Simulation summary

When a sheet of SnPtS$_2$Se$_2$ [C2/m, No. 12] (2 layers) is calculated with LDA, the ionization potential (IP) is 5.91 eV.
We ran PET-OMat-S (machine-learned potential) on IrPt$_3$GeSi$_3$ [Pm, No. 6] and found that its bulk modulus B is 178 GPa.
We ran LDA on a neutral native Te interstitial in Cr$_2$Te$_3$ [R$\bar{3}$, No. 148] (30-atom cell) (remark: doubtful) and found that its density of states within about 0.4 eV of the Fermi energy is 0.695 states/eV per atom and its net spin magnetic moment per cell is 1.488 μ_B.
We ran PBE on the (111) surface of L12 Fe$_3$Pt [Pm$\bar{3}$m, No. 221] (8.5 Å film) (remark: doubtful) and found that its density of states within about 0.2 eV of the Fermi energy is 1.208 states/eV per atom.
When the (11$\bar{2}$0) surface of ζ-Nb$_4$C$_3$ (7.8 Å film) is calculated with r²SCAN, the computed electronic band gap is 0.00 eV.
We ran PBE on the (001) surface of diamond-cubic Ge [Fd-3m] (10.0 Å film, hydrogen-capped) and found that its electron affinity χ is 3.62 eV.
When the (001) surface of CoCu$_2$ [I4/mmm, No. 139] (16.5 Å film) is calculated with PET-OMat-S (machine-learned potential), the surface energy is 1.59 J/m².
We ran r²SCAN on the (001) surface of S phase (MgCuAl$_2$) (3.5 Å film) and found that its surface energy is 1.59 J/m².
We ran HSE06@PBE on a (111) film of Na2S (about 11 Å thick, with Ag for the outermost Na) and found that its computed electronic band gap is 1.81 eV.
Measurements on PtSi (Pnma) find a work function of 5.4 eV (300 K). When the (001) surface of orthorhombic PtSi [Pnma, No. 62] (6.0 Å film) is calculated with optB88-vdW, the workfunction is 4.94 eV.
When the (11-20) surface of TiTaCN [R3m] (7.7 Å film) is calculated with r²SCAN, the workfunction is 3.54 eV.
When Sb substituting for Se in MoSeTe [P63mc] (under +1% of biaxial strain in the (0001) plane, 1 in 8) is calculated with LDA, the energy of substitution is 1.71 eV.